Computed values

Compound; Symmetry; Functional; Density of states within about 0.4 eV of the Fermi level [states/eV per atom]; Highest zone-centre vibration of the computed cell [cm⁻¹]
tetragonal YSbS; P4/nmm, no. 129; DFT-r2SCAN; 0.077; 284.5